Simulation summary

PBE predicts that a sheet of PbFI (+0.75% biaxial strain in its plane) has an ionization potential of 6.6 eV.